r2SCAN+U run on tetragonal perovskite SrCrO3 finished: mass density = 5.60 g/cm³, energy relative to the most stable decomposition products = 44 meV per atom, density of states at the Fermi energy = 0.40 per eV per atom
r2SCAN+rVV10 run on Sc3PS2I2 (space group Immm, No. 71) finished: mass density = 3.82 g/cm³, energy relative to the most stable decomposition products = 24 meV per atom, cohesion energy = 4.96 eV atom⁻¹
r²SCAN run on LiMnSe2 (space group P-6m2) finished: mass density = 4.20 g/cm³, energy relative to the most stable decomposition products = 131 meV per atom, cohesion energy = 3.36 eV atom⁻¹, density of states at the Fermi energy = 0.35 per eV per atom
PBE run on Mg2BeTeF4 (space group I-42d, No. 122) finished: mass density = 2.40 g/cm³, energy relative to the most stable decomposition products = 68 meV per atom, cohesion energy = 4.42 eV atom⁻¹
r2SCAN+U run on YMo3O6 (space group R3) finished: mass density = 6.19 g/cm³
r²SCAN run on alpha-PdBi2 (space group C2/m, No. 12) finished: mass density = 11.31 g/cm³, energy relative to the most stable decomposition products = 18 meV per atom, cohesion energy = 3.08 eV atom⁻¹, density of states at the Fermi energy = 0.36 per eV per atom [measured: density = 11.65 g/cm³ (α, X-ray density)]
r2SCAN+U run on Na2Co5I12 (sodium cobalt iodide) (space group P2/m, No. 10) finished: mass density = 4.71 g/cm³, energy relative to the most stable decomposition products = 28 meV per atom
r²SCAN run on vacancy-ordered double perovskite Cs2HfI6 finished: mass density = 4.86 g/cm³, energy relative to the most stable decomposition products = -69 meV per atom, cohesion energy = 3.16 eV atom⁻¹
BEEF-vdW run on Y2ZnGe (space group P21/m) finished: mass density = 5.53 g/cm³, density of states at the Fermi energy = 1.10 per eV per atom
r2SCAN+rVV10 run on AgHgOI (space group Pmma) finished: mass density = 7.79 g/cm³, cohesion energy = 2.34 eV atom⁻¹
r2SCAN+rVV10 run on PdClF (space group I41, No. 80) finished: mass density = 4.97 g/cm³, energy relative to the most stable decomposition products = 48 meV per atom, cohesion energy = 3.24 eV atom⁻¹
r²SCAN run on LuSeF (space group P4/nmm, No. 129) finished: mass density = 8.95 g/cm³, energy relative to the most stable decomposition products = 72 meV per atom
r2SCAN+D4 run on NO3Cl (space group P212121) finished: mass density = 2.05 g/cm³, energy relative to the most stable decomposition products = 53 meV per atom
r²SCAN run on U2MoB6 (uranium molybdenum boride) (space group Pbam, No. 55) finished: mass density = 10.80 g/cm³, energy relative to the most stable decomposition products = -13 meV per atom, cohesion energy = 6.57 eV atom⁻¹, density of states at the Fermi energy = 0.45 per eV per atom
PBE run on Cr-Be compound Cr3Be (space group Pm-3n, No. 223) finished: mass density = 6.43 g/cm³, cohesion energy = 4.05 eV atom⁻¹, density of states at the Fermi energy = 0.61 per eV per atom
r2SCAN+rVV10 run on GeAsTe (space group R-3m) finished: mass density = 5.93 g/cm³, energy relative to the most stable decomposition products = 20 meV per atom, cohesion energy = 3.24 eV atom⁻¹, density of states at the Fermi energy = 0.06 per eV per atom
PBE run on K-Au-Tl compound K2Au3Tl (space group R-3m, No. 166) finished: mass density = 9.10 g/cm³, energy relative to the most stable decomposition products = 66 meV per atom, cohesion energy = 2.37 eV atom⁻¹, density of states at the Fermi energy = 0.31 per eV per atom
r²SCAN run on LiMnN (lithium manganese nitride) (space group F-43m, No. 216) finished: mass density = 4.22 g/cm³, energy relative to the most stable decomposition products = 113 meV per atom, cohesion energy = 3.68 eV atom⁻¹
r2SCAN+rVV10 run on SrScF5 (strontium scandium fluoride) (space group Cmcm, No. 63) finished: mass density = 3.40 g/cm³, energy relative to the most stable decomposition products = 94 meV per atom, cohesion energy = 5.73 eV atom⁻¹
r²SCAN run on CeRuTe (cerium ruthenium telluride) (space group F-43m, No. 216) finished: mass density = 8.64 g/cm³, energy relative to the most stable decomposition products = 338 meV per atom, cohesion energy = 4.99 eV atom⁻¹
PBE run on Cs2LaReO6 (cesium lanthanum rhenium oxide) (space group Fm-3m, No. 225) finished: mass density = 6.78 g/cm³, energy relative to the most stable decomposition products = 103 meV per atom, cohesion energy = 5.38 eV atom⁻¹
r²SCAN run on Na3Ru4O12 (sodium ruthenium oxide) (space group R-3m, No. 166) finished: mass density = 4.30 g/cm³, energy relative to the most stable decomposition products = 68 meV per atom, cohesion energy = 4.52 eV atom⁻¹, density of states at the Fermi energy = 0.07 per eV per atom
PBE run on alpha-NaVO3 (space group C2/c) finished: mass density = 2.73 g/cm³, energy relative to the most stable decomposition products = -75 meV per atom, cohesion energy = 5.50 eV atom⁻¹ [measured: density = 2.91 g/cm³ (α, monoclinic, single crystal, calculated from measured cell, X-ray density)]
r²SCAN run on Y-Cu-In compound Y2Cu2In (space group P4/mbm, No. 127) finished: mass density = 6.61 g/cm³, energy relative to the most stable decomposition products = -25 meV per atom, cohesion energy = 4.12 eV atom⁻¹, density of states at the Fermi energy = 0.80 per eV per atom
r²SCAN run on ZnNiMnO4 (zinc nickel manganese oxide) (space group Imma, No. 74) finished: mass density = 5.73 g/cm³, energy relative to the most stable decomposition products = 18 meV per atom, cohesion energy = 4.69 eV atom⁻¹
HSE06 run on Tm2S3 (space group Fddd) finished: mass density = 5.83 g/cm³ [measured: Tm2S3 (Ho2S3 type, P21/m): density = 6.27 g/cm³]
r²SCAN run on Ho-Cd compound HoCd (space group Pm-3m, No. 221) finished: mass density = 9.06 g/cm³, density of states at the Fermi energy = 0.81 per eV per atom
r²SCAN run on Zn(CN)2 (space group P-43m) finished: mass density = 1.91 g/cm³, energy relative to the most stable decomposition products = 284 meV per atom, cohesion energy = 5.09 eV atom⁻¹ [measured: density = 1.852 g/cm³ (C3, cubic)]
r²SCAN run on MgAuIn (space group P42/mmc) finished: mass density = 8.30 g/cm³, energy relative to the most stable decomposition products = 7 meV per atom, cohesion energy = 2.97 eV atom⁻¹, density of states at the Fermi energy = 0.39 per eV per atom
r2SCAN+U run on SrFe2O4 (strontium iron oxide) (space group I-4, No. 82) finished: mass density = 3.92 g/cm³, energy relative to the most stable decomposition products = 79 meV per atom
r²SCAN run on Li3Fe2O5 (lithium iron oxide) (space group C2/m, No. 12) finished: mass density = 4.16 g/cm³, cohesion energy = 4.70 eV atom⁻¹
r2SCAN+rVV10 run on Ba2AgO2Cl (space group P-6m2) finished: mass density = 4.86 g/cm³, energy relative to the most stable decomposition products = 30 meV per atom, cohesion energy = 4.71 eV atom⁻¹